First-principles data

1. hexagonal Be₂Hf (P6/mmm): PBEsol density of states within about 0.4 eV of the Fermi energy 0.577 states/eV per atom